DFT results

bare TiN(100), reaction [C6H6N]* + ZnEt2 → Et* + [C6H6N]ZnEt (ZnEt2 = diethylzinc) at a full inhibitor layer of aniline (bound by aniline → C6H6N* + ½ H2; 4.5 per nm²), 1.78 nm² cell by r2SCAN+rVV10 (remark: not checked against measurements; from a constrained structure, not a true saddle) => transition-state energy relative to the separated reactants 1.41 eV, ΔE‡ (from the adsorbed state) 1.92 eV
bare (0001) face of ruthenium, reaction Ru(EtCp)2 → C14H17Ru* + H* (by C-H scission; Ru(EtCp)2 = bis(ethylcyclopentadienyl)ruthenium) at a full inhibitor layer of (dimethylamino)dimethyl(octyl)silane (bound by SiMe2(nOct)(NMe2) → SiC12H28N* + ½ H2; 1.9 per nm²), 1.57 nm² supercell by r2SCAN+rVV10 (remark: not checked against measurements) => transition-state energy relative to the separated reactants 0.17 eV, ΔE‡ (from the adsorbed state) 1.11 eV, inhibitor-induced shift in transition-state energy (inhibited minus uninhibited surface, each at its best site) 2.46 eV, E(adsorbed products) − E(separated reactants) -0.59 eV
a-HfO$_2$ (6.7 OH/nm²), reaction O-H* + Hf(NMe2)4 → O-Hf(NMe2)3* + HNMe2 (Hf(NMe2)4 = tetrakis(dimethylamido)hafnium) at a full inhibitor layer of (3-aminopropyl)triethoxysilane (bound by APTES + H* → SiC7H18NO2* + C2H6O; 1.7 per nm²), 1.19 nm² supercell by rev-vdW-DF2//r2SCAN+rVV10 (remark: not checked against measurements; from a constrained structure, not a true saddle; one patch of a glass that a learned potential made; the true top may be higher) => transition-state energy relative to the separated reactants 0.88 eV, ΔE‡ (from the adsorbed state) 1.67 eV
bare W(110), reaction Zr(NMe2)4 → Zr(NMe2)3* + NMe2* (Zr(NMe2)4 = tetrakis(dimethylamido)zirconium) at a full inhibitor layer of butanethiol (bound by BuSH → C4H9S* + ½ H2; 6.1 per nm²), less one molecule per cell,, 1.48 nm² cell by r2SCAN+rVV10 (remark: not checked against measurements; a surface atom is drawn up, over an unknown barrier; from a constrained structure, not a true saddle; the reference layer relaxed to a lower form) => transition-state energy relative to the separated reactants 4.78 eV, ΔE‡ (from the adsorbed state) 5.48 eV, inhibitor-induced shift in transition-state energy (inhibited minus uninhibited surface, each at its best site) 8.50 eV